DFT results

Calculations on Cu3PSe3S [#8] with r²SCAN yield an elastic tensor component C44 of 43.4 GPa, an elastic tensor component C55 of 44.4 GPa, an elastic tensor component C66 of 21.5 GPa, an elastic tensor component C15 of -0.8 GPa, an elastic tensor component C25 of -0.1 GPa and an elastic tensor component C35 of -1.0 GPa.
With r²SCAN, we obtain for InAsO3 [#160] an elastic tensor component C11 of 169 GPa, an elastic tensor component C12 of 112 GPa, an elastic tensor component C13 of 53.0 GPa, an elastic tensor component C33 of 95.2 GPa, an elastic tensor component C44 of 17.4 GPa and an elastic tensor component C14 of 1.1 GPa.
With r²SCAN, we obtain for CaBiO3 [R3] an elastic tensor component C11 of 178 GPa, an elastic tensor component C12 of 94.5 GPa, an elastic tensor component C13 of 63.2 GPa, an elastic tensor component C33 of 119 GPa, an elastic tensor component C44 of 50.4 GPa and an elastic tensor component C14 of -3.1 GPa.
With r²SCAN, we obtain for InB3O6 [#5] an elastic tensor component C46 of -4.2 GPa.
With r2SCAN+rVV10 and HSE06, we obtain for MnInAlSe4 [#82] an elastic tensor component C11 of 50.3 GPa, an elastic tensor component C12 of 24.3 GPa, an elastic tensor component C13 of 32.9 GPa, an elastic tensor component C33 of 52.6 GPa, an elastic tensor component C44 of 27.6 GPa and an elastic tensor component C66 of 21.4 GPa.
Calculations on In4AsP3 [Amm2] with r2SCAN+rVV10 and r2SCAN yield an elastic tensor component C11 of 119 GPa, an elastic tensor component C12 of 31.2 GPa, an elastic tensor component C13 of 54.0 GPa, an elastic tensor component C22 of 119 GPa, an elastic tensor component C23 of 54.2 GPa and an elastic tensor component C33 of 95.7 GPa.
With r²SCAN, we obtain for In2AlN3 [#36] an elastic tensor component C11 of 280 GPa, an elastic tensor component C12 of 122 GPa, an elastic tensor component C13 of 97.5 GPa, an elastic tensor component C22 of 273 GPa, an elastic tensor component C23 of 99.3 GPa and an elastic tensor component C33 of 275 GPa.
With r²SCAN, we obtain for KGeON [#29] an elastic tensor component C11 of 151 GPa, an elastic tensor component C12 of 56.6 GPa, an elastic tensor component C13 of 38.2 GPa, an elastic tensor component C22 of 116 GPa, an elastic tensor component C23 of 46.0 GPa and an elastic tensor component C33 of 207 GPa.
With r²SCAN, we obtain for half-Heusler VCoSn [#216] an elastic tensor component C11 of 286 GPa, an elastic tensor component C12 of 102 GPa and an elastic tensor component C44 of 49.5 GPa.
With r2SCAN+U and HSE06, we obtain for AlCrMoO6 [#102] an elastic tensor component C11 of 309 GPa, an elastic tensor component C12 of 209 GPa, an elastic tensor component C13 of 140 GPa, an elastic tensor component C33 of 477 GPa, an elastic tensor component C44 of 126 GPa and an elastic tensor component C66 of 227 GPa.
With r²SCAN, we obtain for CsSi(P2O7)F [#4] an elastic tensor component C44 of 11.2 GPa, an elastic tensor component C55 of 21.2 GPa, an elastic tensor component C66 of 50.0 GPa, an elastic tensor component C15 of -3.8 GPa, an elastic tensor component C25 of -7.2 GPa and an elastic tensor component C35 of 0.2 GPa.
With r²SCAN, we obtain for Mg2SnGeP4 [I-4] an elastic tensor component C11 of 99.1 GPa, an elastic tensor component C12 of 49.7 GPa, an elastic tensor component C13 of 54.8 GPa, an elastic tensor component C33 of 87.1 GPa, an elastic tensor component C44 of 45.4 GPa and an elastic tensor component C66 of 39.5 GPa.
With r²SCAN, we obtain for silver tetrathioarsenate [#31] an elastic tensor component C11 of 62.7 GPa, an elastic tensor component C12 of 44.6 GPa, an elastic tensor component C13 of 27.4 GPa, an elastic tensor component C22 of 75.5 GPa, an elastic tensor component C23 of 46.5 GPa and an elastic tensor component C33 of 64.3 GPa.
With r2SCAN+rVV10 and r2SCAN, we obtain for Ag2SiTe3 [Cc] an elastic tensor component C46 of -4.4 GPa.
Calculations on Y5Mo2O12 [Pmn21] with r2SCAN+U and HSE06 yield an elastic tensor component C11 of 287 GPa, an elastic tensor component C12 of 128 GPa, an elastic tensor component C13 of 92.5 GPa, an elastic tensor component C22 of 278 GPa, an elastic tensor component C23 of 110 GPa and an elastic tensor component C33 of 240 GPa.
With r²SCAN, we obtain for lithium dihydrogen arsenate [#33] an elastic tensor component C11 of 43.6 GPa, an elastic tensor component C12 of 26.1 GPa, an elastic tensor component C13 of 28.3 GPa, an elastic tensor component C22 of 59.6 GPa, an elastic tensor component C23 of 26.0 GPa and an elastic tensor component C33 of 61.4 GPa.